DFT results

We ran r²SCAN+rVV10, averaged at 300 K on trigonal H6MgSr2 (P-3m1) and found that its average hole effective mass is 0.73 m₀.

When monoclinic Cd2O6Rb2Te (C2/m) is calculated with r²SCAN, averaged at 300 K, the average hole effective mass is 7.01 m₀.

We ran r²SCAN+rVV10, averaged at 300 K on cubic I6Rb2Te and found that its average hole effective mass is 1.20 m₀.

We ran r²SCAN, averaged at 300 K on hexagonal Be3O4Sr (P-62c) and found that its average hole effective mass is 2.00 m₀.

We ran r²SCAN+D4, averaged at 300 K on cubic AgCuI2 (F-43m) and found that its average hole effective mass is 0.99 m₀.

We ran r²SCAN, averaged at 300 K on tetragonal ordered Hg0.5Zn0.5I2 (P-4m2) and found that its average hole effective mass is 1.22 m₀.

When trigonal Ca2I3InTe2 (P3m1) is calculated with r²SCAN+rVV10, averaged at 300 K, the average hole effective mass is 1.53 m₀.

We ran r²SCAN, averaged at 300 K on SrMg2P2 (P-3m1) and found that its average hole effective mass is 0.71 m₀.

We ran a calculation of effective masses (r²SCAN on HSE06+D3's structure, without spin-orbit coupling) on monoclinic Br2NbS2 (C2/m) and found that its average hole effective mass is 2.48 m₀, its electron density-of-states effective mass is 1.35 m₀, its electron effective mass along the lightest direction (r2SCAN) is 0.79 m₀, its electron effective mass in the heaviest direction is 3.07 m₀, its energy separation to the next conduction band at the CBM is 0.73 eV and its hole density-of-states effective mass is 4.42 m₀.

When rhombohedral LiS2Y (R-3m) is calculated with r²SCAN, averaged at 300 K, the average hole effective mass is 0.97 m₀.

When hexagonal BaS (P63/mmc) is calculated with r²SCAN, averaged at 300 K, the average hole effective mass is 0.61 m₀.

We ran r²SCAN+rVV10, averaged at 300 K on rhombohedral P2Pb2Se6 (R-3) and found that its average hole effective mass is 0.75 m₀.

When rhombohedral KP3Zn4 (R-3m) is calculated with r²SCAN, averaged at 300 K, the average hole effective mass is 0.51 m₀.

When cristobalite-type BAsO4 (I-4) is calculated with a calculation of effective masses (r²SCAN on HSE06's structure, without spin-orbit coupling), the average hole effective mass is 3.16 m₀, the electron density-of-states effective mass is 0.66 m₀, the effective electron mass m_n* in the direction of lowest mass is 0.62 m₀, the electron effective mass in the heaviest direction is 0.70 m₀, the energy separation to the next conduction band at the CBM is 3.06 eV and the hole density-of-states effective mass is 9.31 m₀.

When tetragonal Li4N2Sr (I41/amd) is calculated with r²SCAN+rVV10, averaged at 300 K, the average hole effective mass is 4.69 m₀.

When monoclinic Br2O2W (Cc) is calculated with a calculation of effective masses (r²SCAN on HSE06+D3's structure, without spin-orbit coupling), the average hole effective mass is 1.29 m₀, the electron density-of-states effective mass is 2.02 m₀, the effective electron mass m_n* in the direction of lowest mass is 0.36 m₀, the energy separation to the next conduction band at the CBM is 0.36 eV, the hole density-of-states effective mass is 3.98 m₀ and the m_h* along the lightest direction is 0.66 m₀.

When tetragonal As2Cd2Na4O (I4/mmm) is calculated with a calculation of effective masses (r²SCAN on HSE06's structure, without spin-orbit coupling), the average hole effective mass is 0.52 m₀, the electron density-of-states effective mass is 0.10 m₀, the effective electron mass m_n* in the direction of lowest mass is 0.10 m₀, the electron effective mass in the heaviest direction is 0.13 m₀, the energy separation to the next conduction band at the CBM is 0.87 eV and the hole density-of-states effective mass is 2.64 m₀.

When 1T-ZrS2 (P-3m1) is calculated with r²SCAN+D4, averaged at 300 K, the average hole effective mass is 0.87 m₀.

When monoclinic ordered Hf0.5Zr0.5Se0.5S2.5 (Pm) is calculated with r²SCAN+rVV10, averaged at 300 K, the average hole effective mass is 1.48 m₀.

We ran r²SCAN+rVV10, averaged at 300 K on monoclinic Bi3Cl2IS (C2/m) and found that its average hole effective mass is 0.37 m₀.

When ZrCuSiAs-type AsLaOZn (P4/nmm) is calculated with a calculation of effective masses (r²SCAN on HSE06's structure, without spin-orbit coupling), the average hole effective mass is 0.44 m₀, the electron density-of-states effective mass is 0.34 m₀, the effective electron mass m_n* in the direction of lowest mass is 0.19 m₀, the electron effective mass in the heaviest direction is 1.23 m₀, the energy separation to the next conduction band at the CBM is 0.73 eV and the hole density-of-states effective mass is 1.66 m₀.

When trigonal Ca2I2S3Sn2 (P-3m1) is calculated with r²SCAN, averaged at 300 K, the average hole effective mass is 0.55 m₀.

We ran r²SCAN, averaged at 300 K on tetragonal N2SrTi (P4/nmm) and found that its average hole effective mass is 0.60 m₀.

When tetragonal Br2IRbSn (P4/mbm) is calculated with r²SCAN+rVV10, averaged at 300 K, the average hole effective mass is 0.10 m₀.